- BaCa$_{2}$MnCl$_{8}$ (space group P2/m): r²SCAN+U+rVV10 other spins edge below the valence band top 0.60 eV, other spins edge above the conduction band bottom 0.03 eV
- Na$_{4}$NiF$_{6}$ (space group R$\bar{3}$c): r²SCAN+U other spins edge below the valence band top 0.11 eV, other spins edge above the conduction band bottom 0.10 eV
- Tl$_{3}$VBr$_{6}$ (space group P2$_{1}$/c): r²SCAN+U+rVV10 other spins edge below the valence band top 0.16 eV, other spins edge above the conduction band bottom 1.17 eV
- C$_{2}$H$_{2}$Cl$_{2}$Cu$_{2}$N$_{3}$ (space group Pnna): r²SCAN+rVV10 other spins edge below the valence band top 0.08 eV, other spins edge above the conduction band bottom 3.08 eV
- K$_{5}$AmMo$_{4}$O$_{16}$ (space group P2/m): r2SCAN other spins edge below the valence band top 2.02 eV, other spins edge above the conduction band bottom 1.66 eV
- K$_{2}$NaNpF$_{6}$ (space group P2$_{1}$/c): r²SCAN+U other spins edge below the valence band top 5.02 eV, other spins edge above the conduction band bottom 0.16 eV
- Cd5V3O(PO4)6 (space group C2/c): r²SCAN+U other spins edge below the valence band top 0.71 eV, other spins edge above the conduction band bottom 0.18 eV
- Bi$_{25}$FeO$_{39}$ (space group R3): r²SCAN+U other spins edge below the valence band top 0.03 eV, other spins edge above the conduction band bottom 0.03 eV
- Co(BrO$_{4}$)$_{2}$·6H$_{2}$O (space group P$\bar{3}$m1): r²SCAN+rVV10 other spins edge below the valence band top 0.96 eV, other spins edge above the conduction band bottom 0.00 eV
- C$_{24}$H$_{26}$CuO$_{4}$ (space group P$\bar{1}$): r²SCAN+rVV10 other spins edge below the valence band top 0.27 eV, other spins edge above the conduction band bottom 0.90 eV
- C$_{7}$H$_{7}$CuNO$_{6}$ (space group C2/c): r²SCAN+rVV10 other spins edge below the valence band top 0.27 eV, other spins edge above the conduction band bottom 1.08 eV
- CoCm$_{2}$(SO$_{4}$)$_{2}$(TeO$_{3}$)$_{2}$ (space group P$\bar{1}$): r²SCAN+U other spins edge below the valence band top 0.09 eV, other spins edge above the conduction band bottom 0.40 eV
- Na$_{2}$IrF$_{6}$ (disodium hexafluoroiridate) (space group P4$_{2}$/mnm): r2SCAN other spins edge below the valence band top 0.30 eV, other spins edge above the conduction band bottom 2.68 eV
- cubic double perovskite barium gadolinium niobate: r2SCAN other spins edge below the valence band top 0.14 eV, other spins edge above the conduction band bottom 0.17 eV
- FeF2 (space group C2/m): r²SCAN+U other spins edge below the valence band top 0.12 eV, other spins edge above the conduction band bottom 0.20 eV
- Ni15O28 (space group P1): r²SCAN+U other spins edge below the valence band top 0.47 eV, other spins edge above the conduction band bottom 0.06 eV
- BaCo$_{2}$(AsO$_{4}$)$_{2}$ (barium cobalt arsenate) (space group R$\bar{3}$): r²SCAN+U other spins edge below the valence band top 0.27 eV, other spins edge above the conduction band bottom 0.16 eV
- KPb$_{2}$NpBr$_{8}$ (space group P2/m): r²SCAN+U other spins edge below the valence band top 0.88 eV, other spins edge above the conduction band bottom 0.04 eV
- BaMgF$_{6}$ (space group C2/m): r2SCAN other spins edge below the valence band top 0.03 eV, other spins edge above the conduction band bottom 7.05 eV
- GdCrF$_{6}$ (space group R$\bar{3}$): r²SCAN+U other spins edge below the valence band top 1.88 eV, other spins edge above the conduction band bottom 0.84 eV
- CrI$_{2}$Br (space group C2/m): r²SCAN+U+rVV10 other spins edge below the valence band top 0.15 eV, other spins edge above the conduction band bottom 1.52 eV
- Ca$_{2}$SnVO$_{6}$ (space group P2$_{1}$/c): r²SCAN+U other spins edge below the valence band top 1.62 eV, other spins edge above the conduction band bottom 0.69 eV
- NiMnSe$_{2}$ (space group P$\bar{3}$m1): r2SCAN other spins edge below the valence band top 0.24 eV, other spins edge above the conduction band bottom 0.62 eV
- Ca$_{2}$RhF$_{8}$ (space group C2/m): r2SCAN other spins edge below the valence band top 0.28 eV, other spins edge above the conduction band bottom 1.90 eV
- KPbVCl$_{6}$ (space group P312): r²SCAN+U+rVV10 other spins edge below the valence band top 0.75 eV, other spins edge above the conduction band bottom 1.28 eV
- C8H16CuN8Ni (space group P-1): r²SCAN+rVV10 other spins edge below the valence band top 0.42 eV, other spins edge above the conduction band bottom 0.72 eV
- Rb$_{2}$LiPuBr$_{5}$ (space group Cmc2$_{1}$): r²SCAN+U other spins edge below the valence band top 3.89 eV, other spins edge above the conduction band bottom 0.48 eV
- UI2Cl (space group Cmcm): r²SCAN+rVV10 other spins edge below the valence band top 2.02 eV, other spins edge above the conduction band bottom 0.72 eV
- Na6CoF8 (space group Fm-3m): r²SCAN+U other spins edge below the valence band top 0.74 eV, other spins edge above the conduction band bottom 0.53 eV
- C$_{2}$H$_{8}$CuMoN$_{2}$O$_{4}$ (space group P2$_{1}$/c): r²SCAN+rVV10 other spins edge below the valence band top 0.09 eV, other spins edge above the conduction band bottom 1.51 eV
- Ti$_{3}$V$_{2}$Sb(PO$_{4}$)$_{6}$ (space group R3): r²SCAN+U other spins edge below the valence band top 0.27 eV, other spins edge above the conduction band bottom 0.04 eV
- Ca$_{2}$MgFe(CO$_{3}$)$_{4}$ (space group P$\bar{1}$): r²SCAN+U other spins edge below the valence band top 1.03 eV, other spins edge above the conduction band bottom 0.73 eV